{"formula": "Zn impurity at the hcp Ru (10-11)[1-210] symmetric tilt GB", "case": "substituting for Ru, 2.53 solute atoms per nm²", "xc": "DFT-r2SCAN", "shortest Zn-Ru distance [Å]": 2.55, "Bader charge of the Zn solute [e]": 0.27, "expansion normal to the boundary, relative to the clean one [Å]": -0.02}